DFT results

formula; system; method; remark; result
SiI4 adsorbed on α-quartz SiO2(0001) with 9.7 geminal silanols per nm²; coverage 0.70 per nm², intact; r2SCAN+rVV10; -; "shortest nonbonded distance from adsorbate I to surface O 3.54 Å; largest change in I-Si bond length on adsorption 0.009 Å"
HI on hydroxylated α-Al2O3(0001) with 15.3 bridging OH per nm²; non-dissociative adsorption, θ = 0.73 nm⁻²; r2SCAN+rVV10; at best metastable, as a reacted form is lower in r2SCAN+rVV10; "shortest nonbonded distance from adsorbate I to surface O 2.85 Å; largest change in I-H bond length on adsorption 0.021 Å"